[rev-vdW-DF2] RuO(CH2CHCHCH2)* → RuO* + CH2CHCHCH2* on Ru(10-15) (remark: this method missed its lab check; a bond is so stretched that an adsorbate may be little more than its pieces): E_a from the adsorbed reactant = 0.25 eV
[rev-vdW-DF2] the reaction CCHC* → CHC* + C* on Rh(211) precovered with 19.7 O per nm², 1.07 nm² cell (remark: this method missed its lab check on clean surfaces' barriers; the surface itself rearranges; the layer rearranges into a higher form than its reference, and a lower one may exist; may include a further rebuilding of the surface): E_a from the adsorbed reactant = 2.15 eV
[RPBE//rev-vdW-DF2] breakdown of CHCCHCC already adsorbed on iridium (100) into CHCCHC* and adsorbed C: E_a from the adsorbed reactant = 1.25 eV
[rev-vdW-DF2] the reaction RuCl2(CO)3* → RuCl(CO)3* + Cl* on Al-terminated RuAl(100) precovered with 5.6 CH3 per nm², 1.07 nm² cell (remark: this method missed its lab check on clean surfaces' barriers; the layer rearranges into a higher form than its reference, and a lower one may exist): E_a from the adsorbed reactant = 0.48 eV
[optB88-vdW//rev-vdW-DF2] dissociation of adsorbed Si2Cl6 into SiCl2SiCl3* and Cl* on Si-terminated NiSi2(111) bearing 5.2 CO per nm², periodic surface cell of 1.15 square nanometres (remark: the same calculation in rev-vdW-DF2 missed its lab check on clean surfaces' barriers; the surface itself rearranges): E_a from the adsorbed reactant = 0.88 eV, E_a,app (from the gas-phase reactant) = 0.03 eV, ΔE_a,app (covered − clean), with gas-phase reference states = 0.04 eV
[r2SCAN+rVV10//rev-vdW-DF2] the reaction Al(CH3)* → Al* + CH3* on Pt(111) (remark: the same calculation in rev-vdW-DF2 missed its lab check; a much lower path may exist): E_a from the adsorbed reactant = 1.14 eV
[RPBE//rev-vdW-DF2] MoSi2(110) surface step SiF2I(a) → SiFI(a) + F(a) (tetragonal phase, Mo/Si-terminated): E_a from the adsorbed reactant = 1.02 eV
[rev-vdW-DF2] reaction Al(acac)Cl2* → AlCl2* + acac* on Al/Cu-terminated η2-CuAl(001) (axes b < c < a), acac: acetylacetonate (remark: this method missed its lab check; the saddle has no imaginary mode on a rigid slab; the barrier may be too low, as DFT didn't follow the whole path): E_a from the adsorbed reactant = 1.52 eV, E_a,app (from the gas-phase reactant) = -0.86 eV
[optB88-vdW//rev-vdW-DF2] Cl elimination from adsorbed RhCl(CO)2 to adsorbed Rh(CO)2 on Si-terminated RhSi(011) (MnP-type, lattice axes b < a < c) carrying 20.2 Rh/nm², periodic surface cell of 1.58 square nanometres (remark: the same calculation in rev-vdW-DF2 missed its lab check on clean surfaces' barriers; the surface itself rearranges; an adsorbed state may be short-lived; it may split as it lands): E_a from the adsorbed reactant = 0.11 eV
[RPBE//rev-vdW-DF2] loss of one H atom from adsorbed CCHNH to the Co/Si-terminated CoSi2(110) surface, leaving CCHN* and H*: E_a from the adsorbed reactant = 1.28 eV
[RPBE//rev-vdW-DF2] MoO2I2(ads) → MoOI2(ads) + O(ads) on Mo(110) at an I precoverage of 5.3 nm⁻², periodic surface cell of 1.12 square nanometres (remark: the layer rearranges into a higher form than its reference, and a lower one may exist; the barrier may be too high, as the path starts above the reactants' lowest state): E_a from the adsorbed reactant = 1.01 eV
[rev-vdW-DF2] elementary step C2H5* → C2H4* + H* on the Al/Cu-terminated θ-CuAl2(101) surface (remark: this method missed its lab check): E_a from the adsorbed reactant = 1.35 eV
[optB88-vdW//rev-vdW-DF2] reaction TiCpCl* → Ti(Cp)* + Cl* on Si/Ti-terminated Ti5Si3(0001) (remark: the same calculation in rev-vdW-DF2 missed its lab check; the program warned about an electronic state): E_a from the adsorbed reactant = 0.42 eV
[rev-vdW-DF2] the reaction Pt(CH2CHCH2)2* → Pt(CH2CHCH2)* + CH2CHCH2* on Si-terminated PtSi(011) (axes b < a < c) precovered with 3.8 N(CH3)2 per nm², 1.58 nm² cell (remark: this method missed its lab check on clean surfaces' barriers): E_a from the adsorbed reactant = 0.25 eV, E_a,app (from the gas-phase reactant) = -1.58 eV
[r2SCAN+rVV10//rev-vdW-DF2] elementary step HCN* → CH* + N* on the Si-terminated (10-12) surface of TaSi2 at a preadsorbed Si coverage of 7.9 nm⁻², periodic surface cell of 1.53 square nanometres (remark: the same calculation in rev-vdW-DF2 missed its lab check on clean surfaces' barriers): E_a from the adsorbed reactant = 1.02 eV, E_a,app (from the gas-phase reactant) = -0.67 eV, ΔE_a,app (covered − clean), with gas-phase reference states = 0.63 eV
[rev-vdW-DF2] the reaction Ti(N(CH3)2)2Cl2* → Ti(CH3NCH2)(N(CH3)2)Cl2* + H* on Si-terminated C54-TiSi2(111) precovered with 3.7 N(CH3)2 per nm², 1.36 nm² cell (remark: this method missed its lab check on clean surfaces' barriers): E_a from the adsorbed reactant = 1.61 eV, E_a,app (from the gas-phase reactant) = 1.13 eV